First-principles data

## Cs3KTa2Cl12 [P-4m2]
PET-OMat-S (machine-learned potential) results
formation enthalpy: -1.85 eV per atom

## tetragonal Mo5As4 [I4/m]
r2SCAN results
N(E) within ~0.2 eV of E_F: 0.418 states/eV per atom

## YScInN3, (010) film, about 7 Å thick (on the ordered crystal's own axes)
LAK results
ionization potential: 4.09 eV

## A15 Mo3Si [Pm-3n], W substituting for Mo, 16.7% W
PBEsol results
N(E) within ~0.4 eV of E_F: 0.472 states/eV per atom

## trigonal ZrSiC2 [P3m1]
PBEsol results
unit cell dimension a: 3.306 angstrom
lattice parameter c: 16.68 angstrom

## trigonal Mg2VBr6 [P-31m], substitutional Mn on the Mg site (Mn(Mg)), 1 of 6 replaced
PBEsol results
calculated largest spacing between adjacent energy levels near the Fermi level: 0.777 eV
calculated HOMO-LUMO energy gap ΔE_HL: 0.777 eV

## Sn3SSe5, substitutional Bi on the Se site (Bi(Se)) (site 3 of 5) in a sheet, 1 of 15 replaced
HSE06 results
calculated HOMO-LUMO energy gap ΔE_HL: 0.047 eV
largest single-site spin moment (m_max): 0.235 μ_B

## rhombohedral In2SeS [R3m], isolated sheet, 3 monolayers
r²SCAN+D4 results
calculated direct band gap: 1.365 eV

## TaNbO5 [Pm], neutral Nb-on-Ta antisite, 28-atom cell
PBEsol results
average outward displacement of the defect's nearest neighbors: 0.002 angstrom
displacement d_max of the most displaced host atom: 0.027 angstrom

## PtPdSi2 [Pmn21], (100) surface, 5.3 Å film
PBEsol results
remark: doubtful: it includes the strain energy of another functional's geometry
surface energy: 1.57 J/m2

## orthorhombic RhIrO4 (100) [Cmmm], 9.6 Å thick film
PBE results
avg. NN distance r_NN: 1.964 angstrom
height difference between the highest and lowest nuclei in the film: 8.835 angstrom
min. internuclear distance: 1.917 angstrom

## tetragonal WRuO4 (100) [P-421m], 4.8 Å thick film
PET-OMat-S (machine-learned potential) results
surface energy: 1.45 J/m2